We ran r2SCAN+rVV10 with independent particles and HSE06's gap on Na4Si5O12 (Ima2, No. 46) (gap: HSE06, wavelength: 250, thickness: 500) and found that its spread of the onset of absorption between polarisations is 0.09 eV, its absorption coefficient at 250 nm is 0.00 per μm, its limiting solar efficiency of a film 500 nm thick is 0.0 %, its electronic permittivity by independent particles is 2.22 and its Abbe number is 76.2. When KGa3 (I-4m2, No. 119) (gap: HSE06, wavelength: 1550, thickness: 500) is calculated with r2SCAN with independent particles and HSE06's gap, the spread of the onset of absorption between polarisations is 0.13 eV and the electronic permittivity by independent particles is 24.87. We ran r2SCAN with independent particles and G0W0's gap on Hg3TiMoO2F8 (Pc) (gap: G0W0, wavelength: 589, thickness: 500) and found that its spread of the onset of absorption between polarisations is 0.08 eV, its absorption coefficient at 589 nm is 0.00 per μm, its electronic permittivity by independent particles is 3.49 and its Abbe number is 21.5. When Cs2Sn2BrCl5 (P21/c, No. 14) (gap: HSE06, wavelength: 589, thickness: 500) is calculated with r2SCAN+rVV10 with independent particles and HSE06's gap, the spread of the onset of absorption between polarisations is 0.33 eV, the absorption coefficient at 589 nm is 0.00 per μm, the limiting solar efficiency of a film 500 nm thick is 2.5 %, the electronic permittivity by independent particles is 3.73 and the Abbe number is 12.0. We ran r2SCAN with independent particles and HSE06's gap on NbOBr2 (P-1, No. 2) (gap: HSE06, wavelength: 589, thickness: 500) and found that its spread of the onset of absorption between polarisations is 1.39 eV, its absorption coefficient at 589 nm is 1.50 per μm, its limiting solar efficiency of a film 500 nm thick is 13.4 % and its electronic permittivity by independent particles is 5.53. We ran an independent-particle absorption spectrum (r2SCAN, shifted to G0W0's gap) on LaMgSnH (P-6m2) and found that its spread of the onset of absorption between polarisations is 0.12 eV, its limiting solar efficiency of a film 500 nm thick is 13.8 %, its absorption coefficient at 1064 nm is 0.71 per μm, its birefringence at 1064 nm is 0.233, its refractive index at 1064 nm is 4.98 and its calculated height of the onset of absorption above the band gap is 0.66 eV. When KSb(BO3)2 (R-3) (gap: HSE06, wavelength: 589, thickness: 500) is calculated with r2SCAN with independent particles and HSE06's gap, the spread of the onset of absorption between polarisations is 0.20 eV, the absorption coefficient at 589 nm is 0.00 per μm, the electronic permittivity by independent particles is 2.73 and the Abbe number is 56.8. When KGa2I3Br4 (P1, No. 1) (gap: HSE06, wavelength: 589, thickness: 500) is calculated with r2SCAN+rVV10 with independent particles and HSE06's gap, the spread of the onset of absorption between polarisations is 0.12 eV, the absorption coefficient at 589 nm is 0.00 per μm, the limiting solar efficiency of a film 500 nm thick is 0.0 %, the electronic permittivity by independent particles is 3.70 and the Abbe number is 21.1. We ran r2SCAN+D4 with independent particles and HSE06's gap on ThTe2Br2 (C2/m, No. 12) and found that its spread of the onset of absorption between polarisations is 0.92 eV. When Be(OH)2 (P212121, No. 19) (gap: G0W0, wavelength: 157, thickness: 500) is calculated with r2SCAN+rVV10 with independent particles and G0W0's gap, the spread of the onset of absorption between polarisations is 0.54 eV, the absorption coefficient at 157 nm is 0.00 per μm, the electronic permittivity by independent particles is 2.19 and the Abbe number is 122.4. We ran r2SCAN with independent particles and HSE06's gap on Ba3MoO6 (Fm-3m, No. 225) (gap: HSE06, wavelength: 589, thickness: 500) and found that its spread of the onset of absorption between polarisations is 0.00 eV, its absorption coefficient at 589 nm is 0.00 per μm, its electronic permittivity by independent particles is 4.44 and its Abbe number is 17.4. We ran r2SCAN+rVV10 with independent particles and G0W0's gap on rhombohedral CsGeBr3 (gap: G0W0, wavelength: 1550, thickness: 500) and found that its spread of the onset of absorption between polarisations is 0.13 eV, its absorption coefficient at 1550 nm is 0.00 per μm, its limiting solar efficiency of a film 500 nm thick is 16.6 % and its electronic permittivity by independent particles is 4.64. When AsSeBr (P21/m) is calculated with r2SCAN with independent particles and HSE06's gap, the spread of the onset of absorption between polarisations is 0.27 eV. We ran r2SCAN with independent particles and HSE06's gap on Ba2NiO3 (Immm, No. 71) (gap: HSE06, wavelength: 589, thickness: 500) and found that its spread of the onset of absorption between polarisations is 0.08 eV, its absorption coefficient at 589 nm is 0.00 per μm, its limiting solar efficiency of a film 500 nm thick is 1.6 % and its electronic permittivity by independent particles is 4.39. We ran r2SCAN with independent particles and HSE06's gap on Na12Ti2SiS12 (P-421c, No. 114) (gap: HSE06, wavelength: 589, thickness: 500) and found that its spread of the onset of absorption between polarisations is 0.15 eV, its absorption coefficient at 589 nm is 0.00 per μm, its electronic permittivity by independent particles is 4.16 and its Abbe number is 14.4. We ran an independent-particle absorption spectrum (r2SCAN+rVV10, shifted to G0W0's gap) on rhombohedral GeSe (R3m) and found that its spread of the onset of absorption between polarisations is 0.06 eV, its limiting solar efficiency of a film 500 nm thick is 19.3 %, its absorption coefficient at 1064 nm is 5.14 per μm, its birefringence at 1064 nm is 0.413, its refractive index at 1064 nm is 5.60 and its calculated height of the onset of absorption above the band gap is 0.12 eV. In experiments on GeSe (Pnma), the refractive index is 4.25 (at 589 nm). We ran r2SCAN with independent particles and HSE06's gap on Ge2ICl3 (Pm, No. 6) (gap: HSE06, wavelength: 589, thickness: 500) and found that its spread of the onset of absorption between polarisations is 1.30 eV, its limiting solar efficiency of a film 500 nm thick is 25.4 % and its electronic permittivity by independent particles is 4.33. When LiScO2 (I41/amd) (gap: HSE06, wavelength: 589, thickness: 500) is calculated with r2SCAN+rVV10 with independent particles and HSE06's gap, the spread of the onset of absorption between polarisations is 0.14 eV, the absorption coefficient at 589 nm is 0.00 per μm, the electronic permittivity by independent particles is 3.65 and the Abbe number is 43.1. We ran r2SCAN with independent particles and HSE06's gap on Rb2TeI4Cl2 (I4/mmm, No. 139) (gap: HSE06, wavelength: 589, thickness: 500) and found that its spread of the onset of absorption between polarisations is 0.02 eV, its absorption coefficient at 589 nm is 0.00 per μm, its limiting solar efficiency of a film 500 nm thick is 11.0 % and its electronic permittivity by independent particles is 5.25.